First-principles data

Task: estimate the r2SCAN+SOC result for tetragonal Al$_2$CaGa$_2$ in P4/nmm.
Answer: theoretical band gap 0.0 eV